First-principles data

compound  space group  method  result
TlEuMo2O8  P4/nnc  DFT (r2SCAN)  fully spin-polarised energy range at the top of the valence band 0.11 eV; E_CBM(opposite spin) − E_CBM 3.27 eV
Hf3Zn11  Immm  DFT (r2SCAN)  NN Zn–Zn separation 2.40 Å; closest Hf–Zn contact distance 2.88 Å
La2SiTe  P63/mmc  r²SCAN+rVV10  5d orbital population per La atom (occupied states) 1.9; 4f orbital population per La atom (occupied states) 0.1; occupied La 4f band center relative to the Fermi level -1.16 eV; 3p orbital population per Si atom (occupied states) 3.2; occupied Si 3p band center relative to the Fermi level -0.77 eV; 5s orbital population per Te atom (occupied states) 1.7
RbV2Br6  C2/m  r²SCAN+U+rVV10  plasma energy ħω_p 0.37 eV; rms Fermi velocity ⟨v_F²⟩^(1/2) 0.75 ×10⁵ m/s; electrical resistivity times electron MFP 310 ×10⁻¹⁶ Ω m²; smallest principal plasma frequency 0.09 eV; ωp,max 0.53 eV; best-axis ρλ 150 ×10⁻¹⁶ Ω m²
TiCd  P4/nmm  DFT (r2SCAN)  density of states at the Fermi level 0.58 per eV per atom
Ti2V2C3  C2/m  DFT (r2SCAN)  bulk modulus K 218 GPa
AgAuTeSe3  P21/m  r²SCAN+rVV10  N(EF) with SOC 0.02 per eV per atom
CeRhAsO  P4/nmm  DFT (r2SCAN)  formation enthalpy -2.1 eV/atom